[r2SCAN meta-GGA] SrYAgSe3 (Cmcm), +1.5% biaxial strain in the (100) plane: calculated band gap = 1.74 eV
[sX-LDA] ordered Ba₀.₅Sr₀.₅O₂ (#12), at 16 GPa: photon energy at which the absorption coefficient reaches 10 μm⁻¹ = 7.978 eV, 589 nm reflectivity = 9.904 %, real part of the complex refractive index at 589 nm = 1.918, 589 nm extinction coefficient = 0.000, real part of the complex refractive index at 193 nm = 2.132, 193 nm extinction coefficient = 0.043